[r2SCAN with spin–orbit coupling + Boltzmann transport with a constant mean free path] Zr3In (Pm-3m), r2SCAN structure (remark: the same calculation in r2SCAN missed its lab check): single-band carrier concentration at 295 K from the absolute value of the mean R_H = 1.70 ×10²² cm⁻³, ratio of Hall mobility to mean free path (in nm) at 295 K = 2.47 cm² V⁻¹ s⁻¹
[r2SCAN + Boltzmann transport with a constant mean free path] Y-Ni-Al compound YNiAl4 (Cmcm), r2SCAN-optimized geometry with lattice parameters a < c < b (remark: this method missed its lab check; so anisotropic that a polycrystal's value can lie far from the mean): single-band carrier concentration at 295 K from the absolute value of the mean R_H = 2.90 ×10²² cm⁻³, ratio of Hall mobility to mean free path (in nm) at 295 K = 1.29 cm² V⁻¹ s⁻¹
[PBEsol + Boltzmann transport with a constant mean free path] RbTe6 (rubidium telluride) (C2/c), geometry optimized at the r²SCAN level, axis convention b < a < c (remark: the same calculation in r2SCAN missed its lab check; without dispersion, so weakly bound layers or chains may lie too far apart; so anisotropic that a polycrystal's value can lie far from the mean; numerically unsure, as it hardly conducts in one direction): single-band carrier concentration at 295 K from the absolute value of the mean R_H = 0.0601 ×10²² cm⁻³
[HSE06 + Boltzmann transport with a constant mean free path] NiGe2 (Cmce), r2SCAN structure, axes c < b < a (remark: the same calculation in r2SCAN missed its lab check): single-band carrier concentration at 295 K from the absolute value of the mean R_H = 9.21 ×10²² cm⁻³, ratio of Hall mobility to mean free path (in nm) at 295 K = 0.548 cm² V⁻¹ s⁻¹
[r2SCAN with spin–orbit coupling + Boltzmann transport with a constant mean free path] Lu2Ni12P7 (lutetium nickel phosphide) (P-6), at the r2SCAN equilibrium geometry (remark: the same calculation in r2SCAN missed its lab check; so anisotropic that a polycrystal's value can lie far from the mean): single-band carrier concentration at 295 K from the absolute value of the mean R_H = 1.67 ×10²² cm⁻³, ratio of Hall mobility to mean free path (in nm) at 295 K = 1.31 cm² V⁻¹ s⁻¹
[r2SCAN with spin–orbit coupling + Boltzmann transport with a constant mean free path] fluorite-type PtAl2 (Fm-3m), r2SCAN structure (remark: the same calculation in r2SCAN missed its lab check): single-band carrier concentration at 295 K from the absolute value of the mean R_H = 11.2 ×10²² cm⁻³, ratio of Hall mobility to mean free path (in nm) at 295 K = 0.650 cm² V⁻¹ s⁻¹
[r2SCAN with spin–orbit coupling + Boltzmann transport with a constant mean free path] LaNi2Si (R-3m), r2SCAN structure (remark: the same calculation in r2SCAN missed its lab check; so anisotropic that a polycrystal's value can lie far from the mean): single-band carrier concentration at 295 K from the absolute value of the mean R_H = 2.35 ×10²² cm⁻³, ratio of Hall mobility to mean free path (in nm) at 295 K = 2.25 cm² V⁻¹ s⁻¹
[LAK + Boltzmann transport with a constant mean free path] alpha-BW, at the r2SCAN equilibrium geometry (remark: the same calculation in r2SCAN missed its lab check): single-band carrier concentration at 295 K from the absolute value of the mean R_H = 6.26 ×10²² cm⁻³, ratio of Hall mobility to mean free path (in nm) at 295 K = 0.956 cm² V⁻¹ s⁻¹
[r2SCAN + Boltzmann transport with a constant mean free path] Pd-Be compound Pd3Be (Cmcm), r2SCAN-optimized geometry with lattice parameters a < c < b (remark: this method missed its lab check): single-band carrier concentration at 295 K from the absolute value of the mean R_H = 3.66 ×10²² cm⁻³, ratio of Hall mobility to mean free path (in nm) at 295 K = 1.43 cm² V⁻¹ s⁻¹
[r2SCAN with spin–orbit coupling + Boltzmann transport with a constant mean free path] Lu-Ni-Sn compound LuNiSn (Pnma), geometry optimized at the r²SCAN level, axis convention b < a < c (remark: the same calculation in r2SCAN missed its lab check): single-band carrier concentration at 295 K from the absolute value of the mean R_H = 2.73 ×10²² cm⁻³, ratio of Hall mobility to mean free path (in nm) at 295 K = 1.32 cm² V⁻¹ s⁻¹
[LAK + Boltzmann transport with a constant mean free path] LaMg2Cu9 (P63/mmc), r2SCAN structure (remark: the same calculation in r2SCAN missed its lab check): single-band carrier concentration at 295 K from the absolute value of the mean R_H = 2.51 ×10²² cm⁻³, ratio of Hall mobility to mean free path (in nm) at 295 K = 1.49 cm² V⁻¹ s⁻¹
[PBEsol + Boltzmann transport with a constant mean free path] Nb2Te3 (niobium telluride) (C2/m), r2SCAN-relaxed structure, b < c < a (remark: the same calculation in r2SCAN missed its lab check; without dispersion, so weakly bound layers or chains may lie too far apart; the mean Hall coefficient's sign depends on the scattering that is assumed; so anisotropic that a polycrystal's value can lie far from the mean): single-band carrier concentration at 295 K from the absolute value of the mean R_H = 1.45 ×10²² cm⁻³, ratio of Hall mobility to mean free path (in nm) at 295 K = 0.907 cm² V⁻¹ s⁻¹
[LAK + Boltzmann transport with a constant mean free path] HfIr3B4 (P63/m), r2SCAN structure (remark: the same calculation in r2SCAN missed its lab check; so anisotropic that a polycrystal's value can lie far from the mean): single-band carrier concentration at 295 K from the absolute value of the mean R_H = 1.40 ×10²² cm⁻³, ratio of Hall mobility to mean free path (in nm) at 295 K = 2.18 cm² V⁻¹ s⁻¹
[HSE06 + Boltzmann transport with a constant mean free path] ZrBeSi (zirconium beryllium silicide) (P63/mmc), at the r2SCAN equilibrium geometry (remark: the same calculation in r2SCAN missed its lab check): single-band carrier concentration at 295 K from the absolute value of the mean R_H = 0.451 ×10²² cm⁻³, ratio of Hall mobility to mean free path (in nm) at 295 K = 3.08 cm² V⁻¹ s⁻¹
[LAK + Boltzmann transport with a constant mean free path] Au-Ti-Al compound Au2TiAl (Fm-3m), at the r2SCAN equilibrium geometry (remark: the same calculation in r2SCAN missed its lab check; the lattice has imaginary phonons at 295 K in one or more functionals): single-band carrier concentration at 295 K from the absolute value of the mean R_H = 1.62 ×10²² cm⁻³, ratio of Hall mobility to mean free path (in nm) at 295 K = 2.88 cm² V⁻¹ s⁻¹
[r2SCAN + Boltzmann transport with a constant mean free path] LaPd2Si2 (lanthanum palladium silicide) (I4/mmm), at the r2SCAN equilibrium geometry (remark: this method missed its lab check; the bands' parts of the mean Hall coefficient nearly cancel, so unequal scattering could change even its sign): single-band carrier concentration at 295 K from the absolute value of the mean R_H = 10.7 ×10²² cm⁻³, ratio of Hall mobility to mean free path (in nm) at 295 K = 0.479 cm² V⁻¹ s⁻¹